Calculations on Ba6Ga2Zn (Immm, #71) with r2SCAN yield a mean Bader charge on barium atoms of 0.82 e, a mean Bader charge on zinc atoms of -1.65 e and a mean Bader charge on gallium atoms of -1.55 e. With r2SCAN, we obtain for Ba2SnSbO6 (Fm-3m) a mean Bader charge on barium atoms of 1.60 e, a mean Bader charge on tin atoms of 2.36 e, a mean Bader charge on antimony atoms of 2.63 e and a mean Bader charge on oxygen atoms of -1.36 e. Calculations on Rh2SbTe (P-6m2, #187) with r2SCAN yield a mean Bader charge on rhodium atoms of -0.33 e, a mean Bader charge on antimony atoms of 0.51 e and a mean Bader charge on tellurium atoms of 0.14 e. With r2SCAN, we obtain for LaMnRhSi2 (I-4m2, #119) a mean Bader charge on lanthanum atoms of 1.51 e, a mean Bader charge on manganese atoms of 0.50 e, a mean Bader charge on rhodium atoms of -1.04 e and a mean Bader charge on silicon atoms of -0.48 e. Calculations on GeP2Sr2 (P21/c, #14) with r²SCAN+rVV10 yield a mean Bader charge on strontium atoms of 1.43 e, a mean Bader charge on germanium atoms of 0.02 e and a mean Bader charge on phosphorus atoms of -1.43 e. Calculations on AsPd5Pt (P4/mmm, #123) with r2SCAN yield a mean Bader charge on palladium atoms of 0.00 e, a mean Bader charge on platinum atoms of -0.31 e and a mean Bader charge on arsenic atoms of 0.29 e. Calculations on AlPd2Ta (P4/mmm, #123) with r2SCAN yield a mean Bader charge on palladium atoms of -1.42 e, a mean Bader charge on tantalum atoms of 0.96 e and a mean Bader charge on aluminum atoms of 1.88 e. With r2SCAN, we obtain for CrPt9Zn2 (P4/mmm, #123) a mean Bader charge on chromium atoms of 1.22 e, a mean Bader charge on platinum atoms of -0.31 e and a mean Bader charge on zinc atoms of 0.79 e. Calculations on Rh5YZr4 (P4/mmm, #123) with r2SCAN yield a mean Bader charge on yttrium atoms of 1.60 e, a mean Bader charge on zirconium atoms of 1.60 e and a mean Bader charge on rhodium atoms of -1.60 e. Calculations on BaSm2ZnO5 (Pnma) with r2SCAN yield a mean Bader charge on barium atoms of 1.55 e, a mean Bader charge on samarium atoms of 2.13 e, a mean Bader charge on zinc atoms of 1.23 e and a mean Bader charge on oxygen atoms of -1.41 e. With r²SCAN+rVV10, we obtain for Br6HgNpPb (P-31c, #163) a mean Bader charge on lead atoms of 1.21 e, a mean Bader charge on mercury atoms of 0.07 e, a mean Bader charge on neptunium atoms of 2.11 e and a mean Bader charge on bromine atoms of -0.57 e. Calculations on Ca7Mg5Sr (Imm2, #44) with r2SCAN yield a mean Bader charge on strontium atoms of 1.16 e, a mean Bader charge on calcium atoms of 0.97 e and a mean Bader charge on magnesium atoms of -1.59 e.